DFT results

Within RPBE, a sheet of NdLaBr4 (+1.5% biaxial strain in its plane) is found to have a net spin moment of 0.72 Bohr magnetons per atom. Nb2AsP (Pc) (-1.5% uniaxial strain along [100]) was studied in DFT (r2SCAN), where its strain energy per atom equals 4.462 meV per atom and its uniaxial stress (+ tensile, − compressive) equals -5.599 GPa. ordered TiSnS<sub>2.5</sub>Te<sub>1.5</sub> (Pm) (+2.4% (001) biaxial strain) was studied in DFT-LDA, where its D(E) averaged from about 0.4 eV below to about 0.4 eV above E<sub>F</sub> equals 0.406 states/eV per atom. In2Ga2P3Sb (Cm) was studied in DFT (r2SCAN), where its calculated lowest direct band-gap energy E<sub>dir</sub> equals 0.176 eV. ordered Ge<sub>1.5</sub>Si<sub>1.5</sub>N<sub>4</sub> (Pm) (+2.25% (001) biaxial strain) was studied in MACE-MPA-0+D3(BJ) (machine-learned potential), where its volume per atom equals 11.7 Å^3/atom. ordered In<sub>0.5</sub>GaAl<sub>0.5</sub>O<sub>3</sub> (R3) was studied in SevenNet-0 (machine-learned potential) (remark: without LO-TO splitting), where its highest phonon wavenumber at q = 0 (without LO–TO splitting) equals 641 cm-1. Within DFT (PBE), ordered Sn<sub>0.25</sub>Si<sub>0.25</sub>Ge<sub>0.5</sub> (R3m) is found to have a volume per atom of 25.8 Å^3/atom. chalcopyrite LiGaTe<sub>2</sub> was studied in DFT (r2SCAN), where its Debye temperature from elastic wave velocities equals 190.3 K. NaCuS (sodium copper sulfide) (P4/nmm) (+3% (001) biaxial strain) was studied in DFT-LDA, where its frequency of the lowest Γ-point optical mode (negative values denote imaginary frequencies) equals 68.36 cm-1. SnSi5C6 (P3m1) (+2% uniaxial strain along [0001]) was studied in HSE06@PBE, where its calculated bandgap equals 1.68 eV. Within DFT (PBE), Hf2 O16 Si4 Sn1 Zr1 (Immm) (-2.4% (001) biaxial strain) is found to have a lattice parameter a of 6.239 angstrom, a b-axis lattice constant of 6.410 angstrom, a unit-cell parameter c of 12.10 angstrom, a crystallographic density D<sub>x</sub> of 6.417 g/cm³, a mean NN distance of 1.839 angstrom and a smallest first-neighbour distance of hafnium of 2.043 angstrom. Within vdW-DF-C09, W2S3Se (P-3m1) (+2.4% biaxial strain in the (0001) plane) is found to have a calculated lowest direct band-gap energy E<sub>dir</sub> of 1.421 eV.